Computed values

germanium (Ge), Al at a substitutional site next to S at a substitutional site, at the measured lattice, charge 0, spin 1/2, about C3v symmetry, nucleus: Ge with 4 Ge at 2.45 Å, 3.92 Å from the atom with the most spin, mean of 6 alike
functional: PBEsol on HSE06 geometries
remark: the cell is far too small for this state; sensitive to the k-mesh; rough, as it's sensitive to the k-mesh; the isotropic part lacks core polarization
isotropic ⁷³Ge hyperfine coupling a: -17.3 MHz
axial ⁷³Ge hyperfine coupling b (A∥ = a + 2b): -0.38 MHz

α-quartz germania, Al replacing Ge next to Hf replacing Ge, charge 0, spin 1/2, about C1 symmetry, nucleus: Ge with 4 O at 1.73 to 1.75 Å, 3.62 Å from the atom with the most spin
functional: r²SCAN on HSE06 geometries
remark: HSE06, which gave the structure, may spread the hole too far; the isotropic part lacks core polarization
isotropic ⁷³Ge hyperfine coupling a: 8.94 MHz
axial ⁷³Ge hyperfine coupling b (A∥ = a + 2b): -0.07 MHz

aluminum nitride (AlN), Ge replacing Al next to Sc replacing Al, charge 0, spin 1/2, about C1 symmetry, nucleus: Ge with 4 N at 1.89 to 1.97 Å, part of the defect and with the most spin
functional: DD-PBE0 on HSE06 geometries
remark: this charge is never the stable one; the isotropic part lacks core polarization
isotropic ⁷³Ge hyperfine coupling a: -151 MHz
axial ⁷³Ge hyperfine coupling b (A∥ = a + 2b): -9.87 MHz

β-silicon nitride, Ge replacing Si next to Ge replacing Si, charge -1, spin 1/2, about C1 symmetry, nucleus: Ge with 4 N at 1.81 to 1.83 Å, part of the defect, 3.2 Å from the atom with the most spin
functional: r²SCAN on HSE06 geometries
remark: this charge is never the stable one; the isotropic part lacks core polarization
isotropic ⁷³Ge hyperfine coupling a: -0.25 MHz
axial ⁷³Ge hyperfine coupling b (A∥ = a + 2b): -0.17 MHz